Crystal, Space group, experiment, Method, Remark, Magnetic moment per atom [Bohr magnetons per atom]
K2Ga3, I4/mmm, -, PBE, -, 0.0
BaGa(BO3)F2, P63/m, -, r2SCAN+rVV10, -, 0.0
ScPd2Au7, Cmmm, -, r2SCAN, -, 0.0
Tl2SiP2, Ibam, -, r2SCAN, -, 0.0
Cu2MgO2, P-3m1, -, PBE, -, 0.0
NaCo2O4, C2/m, -, r2SCAN, the magnetic order is undecided, 0.0
VBrF2, I41/amd, -, r2SCAN+U+rVV10, -, 0.5
ErIr3B2, P6/mmm, -, r2SCAN, 4f moments left out, 0.0
CrAsS, Pca21, -, r2SCAN, -, 1.0
Zn3Te2I2, Fmm2, -, r2SCAN+rVV10, -, 0.0
YNi3Ga2, P6/mmm, -, r2SCAN, -, 0.0
CoPtO3, Fdd2, -, r2SCAN+U, -, 0.6
Fe2(NH3)2Se3, R32, -, r2SCAN, -, 0.0
Ca2NiIrI, P-6m2, -, r2SCAN, -, 0.0
Zn2P2Se6, R-3, -, vdW-DF-cx, -, 0.0
Hf3GeB5, P-6m2, -, PBE, -, 0.0
CsGaO2, Fd-3m, -, HSE06, -, 0.0
NaCuFe2S4, Pc, -, r2SCAN, -, 0.0
CeScO3 (cerium scandate), Pnma, -, PBE, -, 0.0
YCuZnP2, P3m1, -, r2SCAN, -, 0.0
K3CuO2, I4/mmm, -, r2SCAN, -, 0.0
Fe2VSb3O12, I41md, -, r2SCAN+U, -, 0.0
rhombohedral Gd2Co17, -, "saturation moment per atom 0.721 μB (Th2Zn17 type, 4.2 K)", r2SCAN, -, 0.8
Ra2YPaO6, Fm-3m, -, r2SCAN, -, 0.0
Ba3PtI4, P63/m, -, r2SCAN+rVV10, -, 0.0
CuPt3O6, Cmmm, -, PBE, -, 0.0
TlCuHfSe3, Cmcm, -, r2SCAN+rVV10, -, 0.0
Gd2Ta2C3, R-3m, -, r2SCAN+rVV10, -, 0.0
Mn2FeOF5, P-421m, -, r2SCAN+U, -, 0.0
Pb2ZnWO6 (lead zinc tungstate), R-3, -, r2SCAN, -, 0.0
HgAu2Se2, C2/m, -, HSE06+D3, -, 0.0
FeOF (iron(III) oxyfluoride), P42/m, -, r2SCAN+U, -, 0.0